Task: estimate the r2SCAN result for double perovskite LiLa2TaO6 (at p = 3 GPa).
Answer: theoretical smallest valence-to-conduction band gap at the same k-point 4.538 eV

Task: estimate the PBEsol result for ordered In0.5Ga0.5P in P3m1, #156 ((0001) plane strained biaxially by -1.5%).
Answer: theoretical smallest valence-to-conduction band gap at the same k-point 0.600 eV
Measurements on unstrained In0.5Ga0.5P (alloy, F-43m) find a band gap of 1.9 eV (298 K, direct, disordered, lattice-matched to GaAs, spectroscopic ellipsometry).

Task: estimate the M06 result for CaGe2O5 in P-1.
Answer: theoretical smallest valence-to-conduction band gap at the same k-point 5.332 eV

Q: What does r2SCAN+D3(BJ) give for Ag6AsPS6 in R3, #146 (at p = 1 GPa)?
A: The theoretical smallest valence-to-conduction band gap at the same k-point is 1.826 eV.

Task: estimate the PBEsol result for InGa4P4Sb in Imm2 (-2% biaxial strain in the (001) plane) (remark: doubtful: the gap is so narrow that the bands may be crossed or inverted).
Answer: theoretical smallest valence-to-conduction band gap at the same k-point 0.044 eV

Task: estimate the Hartree-Fock result for LiCuGeSe3 in P1, #1.
Answer: theoretical smallest valence-to-conduction band gap at the same k-point 7.978 eV

Q: What does PBEsol give for Ba2MgS2Br2 in I4/mmm (+1.2% biaxial strain in the (001) plane)?
A: The theoretical smallest valence-to-conduction band gap at the same k-point is 2.835 eV.

Q: What does HSE06 give for Ca3ScNSb2 in Immm, #71?
A: The theoretical smallest valence-to-conduction band gap at the same k-point is 0.793 eV.

Task: estimate the r2SCAN result for ordered Cd0.8Mg0.2S in I-4m2, #119.
Answer: theoretical smallest valence-to-conduction band gap at the same k-point 1.880 eV

Q: What does LDA give for monoclinic Ag2CO3?
A: The theoretical smallest valence-to-conduction band gap at the same k-point is 1.184 eV.

Task: estimate the PBE0 result for Pb4SnSe3Te2 in R-3m, #166.
Answer: theoretical smallest valence-to-conduction band gap at the same k-point 1.253 eV

Task: estimate the HSE06 result for Ge3Si6C in Imm2, #44.
Answer: theoretical smallest valence-to-conduction band gap at the same k-point 0.593 eV